Simulation summary

At the PBEsol level, Ge₂Si₃ in Imma, no. 74 (under biaxial strain of +2% in the (010) plane) (remark: doubtful: the gap is so narrow that the bands may be inverted) shows a CBM effective mass of 0.27 m_e.

According to vdW-DF-C09, Ca4Bi2O in I4/mmm (+1.2% shear strain between [001] and [100]) has a CBM effective mass of 0.19 m_e.

At the r2SCAN+D3(BJ) level, C₈H₆Br₄ in P1̄, no. 2 shows a CBM effective mass of 2.76 m_e.

According to HSE06+D3(BJ), C₂H₄O₂SSe in Pc, no. 7 (under 6 GPa pressure) has a CBM effective mass of 0.78 m_e.

According to PBEsol, Mg₆S₅Te in C2, no. 5 has a CBM effective mass of 0.26 m_e.

At the EV93 level, C₆H₁₂N₂PdS₄ in P1̄, no. 2 (under 1.5 GPa pressure) (remark: doubtful) shows a CBM effective mass of 1.67 m_e.

According to LDA, C₃₀H₁₂O₄ in P1̄, no. 2 (under 8 GPa pressure) has a CBM effective mass of 1.81 m_e.

According to PBEsol, Sr4ZnCdSi4O2S12 in P-4 (+1% uniaxial strain along [100]) has a CBM effective mass of 0.35 m_e.

According to r2SCAN+rVV10, ZrSn2PtS8 in P3m1 has a CBM effective mass of 0.66 m_e.

At the r2SCAN level, F₂H₂OV₂ in C2/c, no. 15 ([010], [001] shear strain component = +2.4%) (remark: doubtful) shows a CBM effective mass of 4.65 m_e.

According to HSE12, magnesium cadmium selenide (Mg₃Cd₄Se₇) in R3m, no. 160 has a CBM effective mass of 0.17 m_e.

According to MS0, barium cadmium arsenide (Ba₂CdAs₂) in Ibam, no. 72 (lattice fixed to that of Ba₂MgAs₂) has a CBM effective mass of 0.59 m_e.

At the PBEsol level, potassium silver arsenide (K₅AgAs₂) in R3̄m, no. 166 (lattice fixed to that of Rb₅AgAs₂) shows a CBM effective mass of 0.16 m_e.

At the r2SCAN+D3(BJ) level, C₇H₅ClO₂ in P2₁, no. 4 shows a CBM effective mass of 4.00 m_e.

According to revTPSS, thallium lead molybdenum oxide (Tl₂PbMo₂O₈) in R3̄m, no. 166 (remark: doubtful) has a CBM effective mass of 1.75 m_e.

At the r2SCAN+D3(BJ) level, C₄H₄N₈ in P2₁/c, no. 14 (under 2 GPa pressure) shows a CBM effective mass of 1.43 m_e.

At the SCAN+rVV10 level, C₁₈H₁₂ in C2/c, no. 15 shows a CBM effective mass of 1.33 m_e.

At the HSE06 level, silica (SiO₂) in P2₁, no. 4 shows a CBM effective mass of 0.55 m_e. Experimentally, SiO2 (amorphous) has an electron mass of 0.5 m_e (film, tunnelling effective mass, thermally grown thin oxide, Fowler-Nordheim tunnelling).

At the HSE06 level, FHLa₂S₂ in P6̄m2, no. 187 shows a CBM effective mass of 0.40 m_e.

At the HSE06+D3(BJ) level, C₆H₁₃ClN₂ in Cmc2₁, no. 36 shows a CBM effective mass of 1.13 m_e.

According to EV93, Cs2LiRhF6 in P-3m1 (+1% uniaxial strain along [11-20]) (remark: doubtful) has a CBM effective mass of 7.41 m_e.

According to PBEsol, lanthanum yttrium aluminum oxide (LaYAl₂O₆) in R32, no. 155 has a CBM effective mass of 1.26 m_e.

At the r2SCAN level, As₂ClFH₈ in F4̄3m, no. 216 (remark: doubtful) shows a CBM effective mass of 0.40 m_e.

According to LDA, Mg₅Se₄Te in I4/m, no. 87 (remark: doubtful) has a CBM effective mass of 0.26 m_e.

At the r2SCAN level, cadmium zinc telluride (CdZnTe₂) in Pna2₁, no. 33 (uniaxial strain ε = -2.4% along [001]) shows a CBM effective mass of 0.10 m_e.

At the TPSS level, GeO₄Sn in Cmmm, no. 65 (under biaxial strain of -1.2% in the (100) plane) shows a CBM effective mass of 0.20 m_e.

According to LDA, Cu2HgSiS4 in I-42m has a CBM effective mass of 0.12 m_e.

At the TASK level, C₆Cl₄Ru₂Te₆ in C2/m, no. 12 (under 2 GPa pressure) shows a CBM effective mass of 0.62 m_e.

According to r2SCAN, BeCd3S4 in I-42m (-1% uniaxial strain along [110]) has a CBM effective mass of 0.20 m_e.

At the rVV10 level, C₁₀H₈I₂N₂Pt in C2/c, no. 15 (under 1 GPa pressure) (remark: doubtful) shows a CBM effective mass of 2.56 m_e.

According to HSE06+D3(BJ), C₈H₂₆Al₂N₄ in P1̄, no. 2 (under 3 GPa pressure) has a CBM effective mass of 1.20 m_e.

According to r2SCAN, lead scandium bismuth oxide (Pb₂ScBiO₆) in R3̄, no. 148 (uniaxial strain ε = +0.75% along [0001]) has a CBM effective mass of 0.55 m_e.